According to DFT (PBEsol), MnIr<sub>7</sub> (#139) has a mass density of 21.07 g/cm3, an average nearest-neighbor distance of 2.690 Å, a unit cell dimension a of 5.380 Å, a c-axis length of 7.624 Å and an average Ir-site bond length (12 nearest neighbors) of 2.692 Å.

At the r2SCAN meta-GGA level, Ni<sub>3</sub>Cd<sub>4</sub> (#166) shows a mass density of 8.238 g/cm3, an average nearest-neighbor distance of 2.492 Å, a unit cell dimension a of 4.219 Å, a c-axis length of 24.55 Å and a mean radius of the first coordination shell around the cadmium site of 2.746 Å.

According to DFT (PBEsol), TiMnFePt (#47) has a mass density of 11.06 g/cm3, an average nearest-neighbor distance of 2.591 Å, a unit cell dimension a of 3.387 Å, a unit-cell parameter b of 3.921 Å, a c-axis length of 3.999 Å and an average Fe-site bond length (12 nearest neighbors) of 2.670 Å.

According to r2SCAN meta-GGA, AuIn2 (I4/mcm) has a mass density of 10.64 g/cm3, an average nearest-neighbor distance of 2.922 Å, a unit cell dimension a of 6.832 Å, a c-axis length of 5.707 Å and an average Au-site bond length (10 nearest neighbors) of 2.935 Å. Experiment gives AuIn2 (Fm-3m) a density of 10.3 g/cm³.

According to r2SCAN meta-GGA, β1-Cu<sub>3</sub>Al (+1.5% isotropic strain within the (110) plane) has a mass density of 7.316 g/cm3, an average nearest-neighbor distance of 2.502 Å, a shortest center-to-vertex distance in the Al coordination polyhedron of 2.503 Å, a longest center-to-vertex distance in the Al coordination polyhedron of 2.542 Å and a (110) out-of-plane strain of -0.899 %.

At the DFT (PBEsol) level, Ca2CrRh3 (R-3m) shows a mass density of 7.139 g/cm3, an average nearest-neighbor distance of 2.676 Å, a unit cell dimension a of 5.448 Å, a c-axis length of 11.97 Å and an average Cr-site bond length (6 nearest neighbors) of 2.540 Å.

At the r2SCAN meta-GGA level, yttrium orthotantalate (#36) shows a mass density of 7.026 g/cm3, an average nearest-neighbor distance of 1.999 Å, a unit cell dimension a of 3.853 Å, a unit-cell parameter b of 15.13 Å, a c-axis length of 5.414 Å and an average Y-site bond length (7 nearest neighbors) of 2.386 Å. As measured, YTaO4 (phase not stated) has a density of 7.5 g/cm³ (Nb-activated phosphor).

At the r2SCAN meta-GGA level, TaTi<sub>2</sub> (#194) shows a mass density of 8.920 g/cm3, an average nearest-neighbor distance of 2.715 Å, a unit cell dimension a of 5.295 Å, a c-axis length of 8.486 Å and an average Ti-site bond length (6 nearest neighbors) of 2.651 Å.